With PET-MAD-S 1.6 (machine-learned potential), we obtain for TiTa2W3 (P4/mmm) a volume of 16.6 Å³ per atom. With MS0, we obtain for Y2RhAuAl4 (Amm2) a volume of 19.1 Å³ per atom.